{"compound": "Mn₂NiSn", "space_group": "F4̄3m", "method": "PET-OMat-S (machine-learned potential)", "remark": "not the ground state", "heat of formation [eV/atom]": 0.0}
{"compound": "Ga₂MgTi", "space_group": "P4/mmm", "method": "AM05", "remark": "without LO-TO splitting", "top zone-centre optical mode [cm-1]": 330}
{"compound": "LaPd5P", "space_group": "P4/mmm", "method": "hybrid DFT (HSE06)", "V/N [A^3/atom]": 17}
{"compound": "BiNaSeTe", "space_group": "R3m", "method": "DFT (PBEsol)", "V/N [A^3/atom]": 29}
{"compound": "In6Al2N5As3", "space_group": "Cm", "method": "DFT (r2SCAN)", "heat of formation [eV/atom]": -0.2}
{"compound": "AuF₂ (gold difluoride)", "space_group": "Cmce", "system": "uniaxial strain ∥ [001]: +1%", "method": "r²SCAN+D3(BJ)", "density of states N(E) averaged over approximately E_F ± 0.2 eV [states/eV per atom]": 0.447, "strain-induced change in total energy [meV per atom]": 0.088, "uniaxial tensile stress (negative in compression) [GPa]": 0.202}
{"compound": "HfV₄W", "space_group": "F4̄3m", "system": "in the unit cell of TiV₄W", "method": "DFT (r2SCAN)", "⟨d_NN⟩ [Å]": 2.613, "⟨d_NN⟩ (Hf site, 16-fold coordination) [Å]": 2.933}
{"compound": "CuPt-type AlInP₂", "system": "under 3 GPa", "method": "GFN1-xTB (tight binding)", "V/N [A^3/atom]": 23}